{"compound": "Cs3La2NpSe6", "space_group": "C2/m", "method": "r2SCAN+rVV10", "largest spin moment within a sphere [μB]": 3.75}
{"compound": "2H-GdI₂", "method": "r2SCAN+rVV10", "largest spin moment within a sphere [μB]": 7.41}
{"compound": "cubic RuFeMnAs", "space_group": "F4̄3m", "method": "r2SCAN meta-GGA", "largest spin moment within a sphere [μB]": 3.33}
{"compound": "rhombohedral HfSc₂MnS₆", "space_group": "R3", "method": "r2SCAN meta-GGA", "largest spin moment within a sphere [μB]": 4.30}
{"compound": "Gd4Cu2O", "space_group": "I4/mmm", "method": "r2SCAN meta-GGA", "largest spin moment within a sphere [μB]": 7.10, "best other order less best altermagnet [meV per magnetic atom]": -26}
{"compound": "monoclinic PuK₃P₂S₈", "space_group": "P2₁/c", "method": "r2SCAN+rVV10", "largest spin moment within a sphere [μB]": 4.79, "mean spin splitting in the top 1 eV of filled states [eV]": 0.000, "mean spin splitting in the bottom 1 eV of empty states [eV]": 0.00, "best other order less best altermagnet [meV per magnetic atom]": 0.0}
{"compound": "orthorhombic CrAlMgS₄", "space_group": "Imma", "method": "r2SCAN meta-GGA", "largest spin moment within a sphere [μB]": 2.77, "best other order less best altermagnet [meV per magnetic atom]": -18}
{"compound": "orthorhombic IrRuCoTa", "space_group": "Pmmm", "method": "r2SCAN meta-GGA", "largest spin moment within a sphere [μB]": 1.34}
{"compound": "AgCu4(AsO4)3", "space_group": "C2/c", "method": "r2SCAN+U", "largest spin moment within a sphere [μB]": 0.75, "best other order less best altermagnet [meV per magnetic atom]": -8.3}
{"compound": "monoclinic AgGdCaS₃", "space_group": "C2/m", "method": "r2SCAN meta-GGA", "largest spin moment within a sphere [μB]": 6.96}
{"compound": "trigonal Ga₂V₃HfN₂", "space_group": "P3m1", "method": "r2SCAN meta-GGA", "largest spin moment within a sphere [μB]": 1.02}
{"compound": "cubic HfMnBa₂O₆", "space_group": "Fm3̄m", "method": "r2SCAN+U", "largest spin moment within a sphere [μB]": 2.64}
{"compound": "monoclinic RhAs₂O₆", "space_group": "C2/m", "method": "r2SCAN meta-GGA", "largest spin moment within a sphere [μB]": 0.71}
{"compound": "tetragonal Co₂Ag₂F₇", "space_group": "I4₁/amd", "method": "r2SCAN+U", "largest spin moment within a sphere [μB]": 2.80, "mean spin splitting in the top 1 eV of filled states [eV]": 0.025, "mean spin splitting in the bottom 1 eV of empty states [eV]": 0.031, "largest spin polarisation of a current [%]": 27, "best other order less best altermagnet [meV per magnetic atom]": 6.4}
{"compound": "LaFe4Sb12", "space_group": "Im-3", "method": "r2SCAN meta-GGA", "largest spin moment within a sphere [μB]": 1.13, "best other order less best altermagnet [meV per magnetic atom]": -15}
{"compound": "monoclinic NiCoZr₄Sb₂", "space_group": "Pm", "method": "r2SCAN meta-GGA", "largest spin moment within a sphere [μB]": 1.25}